First-principles data

[DFT (r2SCAN)] CuCr2S4 [Fd-3m]: ρ = 4.13 g/cc, ΔE vs. competing phases = -61 meV/atom, crystal binding energy relative to isolated atoms = 4.13 eV atom⁻¹, electronic DOS g(EF) = 0.28 per eV per atom
[DFT (r2SCAN)] LiBC [P63/mmc]: formation energy = -0.44 eV atom⁻¹
[r2SCAN+rVV10] ordered CdTe0.2S0.8 [I-4, no. 82]: formation energy = -0.72 eV atom⁻¹
[hybrid DFT (HSE06)] Cd2ZnS3 [Imm2, no. 44]: mean atomic volume = 23.5 Å^3/atom
[r2SCAN+rVV10] As2Te3 [P2_1/c, no. 14]: total magnetic moment per atom = 0.00 Bohr magnetons per atom
[Boltzmann equation in r2SCAN, with Li's mass set to 39.1] KLiTe [P4/nmm, no. 129], temperature: 300, mass of: Li, mass: 39.1: κl,avg (300 K, BTE, r2SCAN, mass of one element modified) = 1.65 W/mK, maximum directional κL at 300 K from the r2SCAN phonon Boltzmann transport equation with one element's mass modified = 1.91 W/mK, lattice thermal conductivity along the least conductive direction at 300 K (BTE, r2SCAN, one element's atomic mass modified) = 1.14 W/mK, κ_lat anisotropy ratio (max/min) at 300 K from the r2SCAN phonon BTE with mass substitution on a single element = 1.66, direction-averaged κL at 300 K without isotope scattering (r2SCAN phonon BTE, modified atomic mass for one element) = 1.68 W/mK, average frequency-normalised phonon broadening at 300 K from Boltzmann transport in r2SCAN with a modified mass for one element = 1.94 %
[DFT (r2SCAN)] ScPd5Sb [P4/mmm, no. 123]: formation energy = -0.71 eV atom⁻¹
[Boltzmann equation in r2SCAN] Gd2HfO5 [Cmcm, no. 63]: ratio of coherence conductivity κc to total lattice thermal conductivity κL at 300 K (BTE with the r2SCAN functional) = 3.75 %, average phonon linewidth-to-frequency ratio at 300 K from the Boltzmann transport equation with r2SCAN = 1.86 %